Calculated properties

- Ga2BiSb (#115), P-4m2 ordering, 67% unlike pairs: DFT-PBEsol E − E(P-4m2 order, 17% unlike pairs) 0.404 meV atom⁻¹